{"formula": "a-SiO₂ with an OH site density of 4.1 sites/nm²", "case": "reaction [C4H9O3P]H* + RuO4 → [C4H9O3P]ORuO2(OH)* at a full inhibitor layer of butylphosphonic acid (bound by BuPO3H2 + OH* → PC4H10O3* + H2O; 3.4 per nm²), 1.45 nm² cell, gas at 10 Pa", "xc": "transition-state theory on r2SCAN+rVV10", "remark": "not checked against measurements; one patch of a glass that a learned potential made; the slab has a lower form; with estimated vibrations", "log₁₀ of the net reaction rate per surface site (s⁻¹) at 150 °C, side reactions ignored": -5.7, "log₁₀ of the net reaction rate per surface site (s⁻¹) at 250 °C, side reactions ignored": -4.4, "log₁₀ of the net reaction rate per surface site (s⁻¹) at 350 °C, side reactions ignored": -3.6}
{"formula": "amorphous oxide of In and Zn in the atomic ratio 5:1", "case": "H atom (neighbours In at 1.87 Å (which has 4 O), In at 2.02 Å (6 O), In at 2.16 Å (5 O); nearest O at 2.28 and 2.29 Å) at interstitial H (charge -1; as H on metal; nearest metals In at 1.9 Å, In at 2.0 Å, In at 2.2 Å, In at 3.2 Å and Zn at 3.3 Å)", "xc": "LAK on r2SCAN geometries", "remark": "such values missed their lab check, which had only other elements; a learned potential made the glass; usually not the lowest form at this charge", "electric quadrupole coupling constant C_Q of the ²H nucleus [MHz]": 0.048, "quadrupolar asymmetry parameter ηQ": 0.77}
{"formula": "oxygen vacancy near the a-HfO₂/a-In₂O₃ interface", "case": "6.5 Å into the amorphous In2O3 from interface 1, total charge +2, reaction: H in the O vacancy + H on a nearby anion → the vacancy + H2", "xc": "HSE06 hybrid DFT", "remark": "one path at one site in one model; may include a change elsewhere in the stack; the reactants have a lower arrangement; not checked against measurements", "forward activation energy [eV]": 1.00}
{"formula": "4H-SiC", "sg": "P63mc", "case": "As on Si's site next to interstitial N, 4H polytype, charge +1, spin 1/2, on the quasi-cubic site of Si, about C1 symmetry", "xc": "r2SCAN on HSE06 geometries", "total spin population on the As atoms [electrons]": 0.00, "total spin population on the C atoms [electrons]": 0.83, "total spin population on the N atoms [electrons]": 0.08, "total spin population on the Si atoms [electrons]": 0.09}
{"formula": "[Au(C₂H₄NO₂)(H₂O)] in water", "case": "linear, singlet, ligand bound by 1 amine N; ligand, in any protonation state: glycinate", "xc": "ωB97M-V/SMD//B3LYP-D4 with no outer waters", "Au–N(amine) Wiberg bond index": 0.47, "Wiberg bond order between Au and coordinated water": 0.28}
{"formula": "W native oxide, modeled as a-WO₃ with 4.1 OH/nm²", "case": "reaction O-H* + HfCp2Me2 → O-Hf(C5H5)Me2* + CpH (HfCp2Me2 = bis(cyclopentadienyl)dimethylhafnium), 1.46 nm² cell", "xc": "optB88-vdW//r2SCAN+rVV10", "remark": "not checked against measurements; one patch of a glass that a learned potential made", "ΔE_rxn (separated reactants → separated products) [eV]": -0.92}
{"formula": "trigonal Ti₃O", "sg": "P312", "case": "r2SCAN structure", "xc": "LAK", "⟨vF⟩ [×10⁵ m/s]": 1.69}
{"formula": "amorphous Al2O3 with 7.2 OH per nm²", "case": "C atom (bonded to 3 H and C) of intact adsorbed MeCHO, coverage 0.90 per nm²", "xc": "r2SCAN ΔSCF on r2SCAN+rVV10 geometries", "remark": "not checked against measurements; one small patch, and a learned potential made the glass; the surface is metastable, as it has a lower form; at best metastable, as a reacted form is lower; less sure, as electrons probably drifted into a level that the hole pulls down", "core-level C 1s binding-energy shift (relative to C bonded to 3 H and C in gaseous MeCHO) [eV]": 0.08, "final-state (screening) part of the C 1s shift (relative to C bonded to 3 H and C in gaseous MeCHO) [eV]": -0.85}
{"formula": "single gas-phase pair of neutral Cl atoms", "case": "lowest electronic state found", "xc": "scalar-relativistic r2SCAN", "ε_HOMO(R = 0.45 Å) [eV]": -6.96, "ε_HOMO(R = 0.5 Å) [eV]": -5.79, "ε_HOMO(R = 0.6 Å) [eV]": -3.53, "ε_HOMO(R = 0.7 Å) [eV]": -3.86, "ε_HOMO(R = 0.8 Å) [eV]": -3.12, "ε_HOMO(R = 0.9 Å) [eV]": -3.86}
{"formula": "RhSi", "sg": "P213", "case": "free-standing 1.08 nm thick (111) film, 16 atomic layers, unlike faces with the top one Rh-terminated and cut 0.81 Å above the next Si layer", "xc": "RPBE on rescaled r2SCAN geometries", "remark": "not checked against measurements", "energy ΔE above the bulk crystalline phase (T = 0 K) [eV/atom]": 0.250, "excess energy per unit nominal surface area at 0 K [J/m^2]": 1.65}
{"formula": "nitrided Si(110)/SiO₂ stack", "case": "Si atom (bonded to 1 O at 1.61 Å, 1 N at 1.78 Å and 2 Si at 2.32 to 2.40 Å; 1.8 Å from the defect's centre; 0.7 Å into the Si from the interface) at an N dangling bond (backed by two Si) (charge +1; 0.2 Å into the Si from the interface) in a stack", "xc": "r2SCAN ΔSCF on HSE06 geometries", "remark": "atoms' shifts narrowly missed their lab check; one small model of the interface; the defect has rebonded away from its first site; a final state kept from drawing electrons into an empty level; the frozen core made Si's shifts 12% too large in test molecules", "Si 2p binding energy minus its mean over interior atoms of the silicon without the defect [eV]": 1.94}
{"formula": "unfunctionalized Cu₂O(111)", "case": "ordered monolayer of the carboxylic acid C7H6O2 (R-COOH → RCOO* + H*, R = phenyl, H* on a surface anion), 3.23 molecules per nm², 1 per cell", "xc": "r2SCAN+rVV10 on rev-vdW-DF2 geometries", "remark": "this kind of calculation missed its lab check; such changes were mostly too negative; a non-stoichiometric surface may be more stable; protons moved, so the layer isn't quite the equation's product; includes a rearrangement of the surface", "change in work function after coating, taken as the vacuum-level step with band bending neglected [eV]": -1.87}
{"formula": "zincblende AlSb", "case": "B atom occupying a Sb lattice site, charge -2, no free-carrier scattering", "xc": "HSE06 (partly with r2SCAN force constants) + T-matrix and Boltzmann transport", "remark": "the same calculation in r2SCAN missed its lab check on dopants that give free carriers; the defect's scattering is probably a little low", "lattice thermal conductivity at room temperature for a defect concentration of 1 × 10¹⁷ cm⁻³ [W/m-K]": 68.3, "lattice thermal conductivity κL (300 K, 1e18 defects/cm³) [W/m-K]": 65.7, "phonon thermal conductivity at room temperature and a defect density of 1 × 10¹⁹ cm⁻³ [W/m-K]": 52.3, "κph (T = 300 K, N_def = 1 × 10²⁰ cm⁻³) [W/m-K]": 28.0, "phonon thermal conductivity at room temperature and a defect density of 1 × 10²¹ cm⁻³ [W/m-K]": 10.4}
{"formula": "monoclinic ZrO₂", "case": "Si atom occupying a Zr lattice site, net spin 0 μB at charge 0 and 1 μB at charge -1, in a metastable form at charge -1", "xc": "HISS + one-dimensional multiphonon theory with HSE06 coupling", "remark": "from an extrapolated curve; near or past the s-wave limit, so it only shows fast capture; such values missed their lab check badly, and real capture can be far faster", "direct NMP electron capture cross section, 300 K, charge state 0 [cm²]": 1.5e-15}
{"formula": "an extra Cu atom in amorphous Ni55W45", "case": "relaxed from the largest voids, mean over sites", "xc": "RPBE on r2SCAN geometries", "remark": "the same calculation in r2SCAN missed its lab check; a learned potential made the glass; single hops understate the barrier to diffusion", "Em of the easiest single hop [eV]": 1.66}
{"formula": "one Nb atom on a free-standing pristine TiS₂ monolayer with the octahedral 1T structure", "xc": "HSE06+rVV10 on r2SCAN+rVV10 geometries", "remark": "not checked against measurements; a lower state that displaces an atom of the sheet isn't counted", "cross-layer diffusion barrier from the global-minimum site [eV]": 1.50}
{"formula": "cubic AlNi", "sg": "Pm3̄m", "case": "carbon atoms inserted at random interstitial positions, 11.8 per 100 lattice sites, begun on the site that a DFT search chose", "xc": "DFT (PBEsol)", "remark": "the interstitials may not be on their most stable site; many interstitials left their starting site; the lattice partly rebuilt itself on relaxing; a cell changed shape, which a film might not allow; not fully relaxed", "RMS atomic displacement from lattice sites [Å]": 0.39, "largest principal strain against the perfect crystal at equal volume (in any cell, uncertain by up to 2 points) [%]": 4.6, "average number of Al neighbors per interstitial atom": 2.8, "average number of Ni neighbors per interstitial atom": 3.6}
{"formula": "single Cu adatom on a free-standing pristine GaS monolayer", "case": "at the transition state for passing through", "xc": "r2SCAN+rVV10", "deformation energy of the sheet [eV]": 0.94}
{"formula": "TiCl₄⁺ + CO + 2e⁻ channel in electron ionization of gas-phase TiCl₄(CO)", "xc": "B2GP-PLYP-D3(BJ)//ωB97X-D3(BJ)", "remark": "not checked against measurements", "thermochemical threshold Eth(0 K) [eV]": 11.31}
{"formula": "gaseous Zn(NHtBu)2", "case": "name: bis(tert-butylamido)zinc", "xc": "binary-encounter-Bethe (BEB) theory on Hartree-Fock orbitals with an ωB97M-V threshold", "remark": "not checked against measurements", "peak total electron-impact ionisation cross-section [Å²]": 28.2, "position of the maximum in the electron ionisation cross-section [eV]": 78}
{"formula": "HfF₄(100) plus one HfF₄ unit", "case": "reaction Hf* + 4 F* → HfF4(g) at the added Hf atom (originally bonded to 6 F), 1.52 nm² cell", "xc": "HSE06-D3(BJ)//r2SCAN+rVV10", "remark": "not checked against measurements", "desorption energy of the etching product [eV]": 1.69}
{"formula": "Hf₀.₅Zr₀.₅O₂:Yb (Pca2₁, 12.5% cation-site substitution, 3.12% of O sites vacant for charge balance)", "case": "stress-free, one quasi-random Hf14Zr14Yb4O62 cell", "xc": "r2SCAN+rVV10", "remark": "not checked against measurements", "⟨ε∞⟩": 4.73}
{"formula": "the reaction CH3NH2* → CH2NH2* + H* on Sc/Si-terminated ScSi(010) (axes c < a < b)", "xc": "RPBE//rev-vdW-DF2", "TS energy vs. gas-phase reactant [eV]": 0.76}
{"formula": "InGaZnO₄ in the amorphous state", "case": "Zn atom (neighbours O at 1.94, 2.00, 2.03 and 2.09 Å; H at 1.72 Å; nearest metal Zn at 2.85 Å; 1.72 Å from the defect) at interstitial H (charge 0; as H on metal; nearest metals Zn at 1.7 Å, In at 2.1 Å, In at 2.7 Å, In at 3.1 Å and Ga at 3.3 Å)", "xc": "r2SCAN meta-GGA", "remark": "a learned potential made the glass; the structure isn't a minimum in HSE06; the isotropic part lacks core polarization; this form is never the stable one in HSE06", "A_iso(⁶⁷Zn) [MHz]": -33.6, "⁶⁷Zn hyperfine principal value (smallest in magnitude) [MHz]": -19.6, "intermediate-magnitude principal value of the ⁶⁷Zn hyperfine tensor [MHz]": -32.2, "⁶⁷Zn hyperfine coupling Azz (largest-magnitude principal value) [MHz]": -48.9}